First-principles data

At the r2SCAN+rVV10 level, Br6 Rb2 Se1 (Fm$\bar{3}$m) shows a nearest neighbours (Se–Br) of 2.58 Å and a nearest neighbours (Rb–Br) of 3.70 Å.
According to r2SCAN, Co1 Ru1 Sc1 Ti1 (P4mm) has a nearest neighbours (Ti–Co) of 2.62 Å, a nearest neighbours (Ti–Ru) of 2.62 Å and a nearest neighbours (Sc–Co) of 2.73 Å.